Computed values

## ZrRhIn in Amm2, no. 38
PBEsol+DMFT results
largest long-lived d-shell local moment in the paramagnetic state: 0.054 μ_B
maximum instantaneous local moment of a d shell: 1.212 μ_B
mass enhancement factor: 1.039

## Pb$_{5}$SnS$_{5}$Se in P3m1, no. 156, Bi incorporated on the Sn sublattice (Bi$_{Sn}$), substitution level 1/4
r2SCAN results
remark: doubtful
substitution energy E$_{sub}$: 0.46 eV

## VSe$_{2}$ in Cmcm, no. 63
r2SCAN+D3(BJ) results
net magnetization: 0.33 Bohr magnetons per atom

## Li2CoGeS4 in Pc, neutral Li-on-Ge antisite, 32-atom cell
PBEsol results
remark: doubtful: the moment doesn't fit the electron count, so bands are partly filled on this k-mesh
computed E$_{gap}$ (HOMO-LUMO): 0.000 eV

## Hf$_{3}$Zn$_{3}$N in Fd-3m, no. 227, In incorporated on the Hf sublattice (In$_{Hf}$), substitution level 1/12
PBEsol results
electronic density of states near the Fermi level (within about 0.4 eV): 0.533 states/eV per atom

## CoFe$_{2}$Se$_{4}$ in C2/m, no. 12, (010) slab, d$_{slab}$ = 8.7 Å
PBEsol results
specific surface energy: 0.67 J/m²

## ZnSnO3 in Pnc2, (010) surface, 11.7 Å film
rigid-ion Morse (force field) results
specific surface energy: 1.57 J/m²

## CoRuP$_{2}$ in P2$_{1}$/m, no. 11
PBEsol results
volume per atom: 12.3 Å³ per atom

## Y$_{4}$Rh$_{3}$Pt in P4/mmm, no. 123, Al incorporated on the Pt sublattice (Al$_{Pt}$), substitution level 1/4
r2SCAN+SOC results
electronic density of states near the Fermi level (within about 0.4 eV): 0.499 states/eV per atom

## double perovskite Ca$_{2}$ScSbO$_{6}$, (010) slab, d$_{slab}$ = 5.6 Å
r2SCAN results
computed lowest direct bandgap: 3.125 eV

## TiNi$_{4}$ in I4/m, no. 87, (110) slab, d$_{slab}$ = 15.9 Å
MS1 results
work function: 4.30 eV

## K$_{2}$MnI$_{5}$Cl in I4mm, no. 107
r2SCAN results
remark: doubtful: the cell and its end members may not have kept one structure
mixing enthalpy with respect to Fm-3m K$_{2}$MnCl$_{6}$ and Fm-3m K$_{2}$MnI$_{6}$: 8.745 meV per atom

## MgV2Ga4 in I4/mmm, Zr substituting for V, 1 in 8
PBEsol results
remark: doubtful: the cells may be in different spin or electronic states, so their differences needn't come from the stated change
substitution energy E$_{sub}$: -0.14 eV

## Ra$_{2}$SrPo$_{3}$ in P-3m1, no. 164
HISS results
electron band mass: 0.35 mₑ

## NbS$_{2}$H in R3m, no. 160, nanosheet, 2 monolayers
r2SCAN results
electron affinity χ: 4.29 eV

## Hf$_{2}$Au$_{3}$ in P4/nmm, no. 129
PET-OMat-S (machine-learned potential) results
remark: without LO-TO splitting
highest phonon wavenumber at q = 0 (without LO–TO splitting): 157 cm⁻¹

## InSbCl$_{6}$ in P312, no. 149, neutral Cl vacancy (V$_{Cl}$), simulation box of 24 atoms
RS-DDH results
remark: doubtful
computed largest energy gap near the Fermi level: 2.193 eV

## PtAuB2 in F222
HSE06 results
computed bandgap: 0.00 eV

## Ni$_{6}$Zn$_{2}$C in P4/mmm, no. 123, B incorporated on the C sublattice (B$_{C}$), substitution level 1/4
PBEsol results
unit-cell parameter a: 3.718 Å
c: 6.873 Å
average nearest-neighbor distance at the 6-coordinate dopant site: 1.886 Å
lattice volume change on a per-atom basis: 0.362 %

## Sc$_{5}$Ir$_{3}$ in P-1, no. 2, Ti incorporated on the Sc sublattice (Ti$_{Sc}$) (site 2 of 3), substitution level 1/20
r2SCAN results
unit-cell parameter a: 5.816 Å
cell parameter along the b axis: 7.458 Å
c: 7.852 Å
average nearest-neighbor distance at the 5-coordinate dopant site: 2.656 Å
lattice volume change on a per-atom basis: -1.106 %

## Ca$_{2}$Nb$_{2}$O$_{7}$ in Fd-3m, no. 227, Te incorporated on the Nb sublattice (Te$_{Nb}$), substitution level 1/8
r2SCAN results
computed largest energy gap near the Fermi level: 0.868 eV
computed E$_{gap}$ (HOMO-LUMO): 0.000 eV
observed: undoped Ca2Nb2O7 (phase not stated): band gap 4.3 eV (powder)

## Sr$_{3}$MgN in Pm-3m, no. 221
r2SCAN+rVV10 results
electronic density of states near the Fermi level (within about 0.4 eV): 0.752 states/eV per atom

## MnNi$_{2}$S$_{6}$ in C2/m, no. 12, nanosheet, 1L
HSE06 results
computed bandgap: 0.79 eV

## Au$_{2}$Al in Cmc2$_{1}$, no. 36, (110) slab, d$_{slab}$ = 9.6 Å
AM05 results
remark: doubtful: it includes the strain energy of another functional's geometry
specific surface energy: 1.33 J/m²